Calculated properties

Task: estimate the HSE06 result for C_i near the SiO₂/4H-SiC(11̄00) interface (0.6 Å from interface 2 on the a-SiO₂ side, q = +2: 1 O + 1 Si neighbours, q = -2: 3 Si neighbours) (remark: one site in one model; this method missed its lab check).
Answer: ε(+1/0) − E_VBM, 4H-SiC 0.73 eV, E_C − E(+1/0) for 4H-SiC 2.41 eV, thermodynamic charge-state transition energy (+1/0) measured from the valence band top of amorphous SiO₂ 3.21 eV and E_CBM(a-SiO₂) − ε(+1/0) 4.26 eV